Simulation summary

r2SCAN+rVV10 predicts that atomic F adsorbed on bare α-quartz SiO2(0001), closed by siloxane bridges (0.70/nm² coverage) (remark: a bond of the surface opens) has a min. d(F–Si), adsorbate F to surface Si of 1.56 Å.

r2SCAN meta-GGA gives an In atom (bonded to 6 O at 2.03 to 2.38 Å) in a-In–Ga–Zn–O with cation ratio In:Ga:Zn = 3:2:1 (defect-free, melt-quenched sample 2) (remark: such values missed their lab check, which had only other elements; a learned potential made the glass; the sign means little, as η is near 1) a ¹¹⁵In quadrupolar coupling constant C_Q of -279 MHz and a quadrupole asymmetry parameter η of 0.96.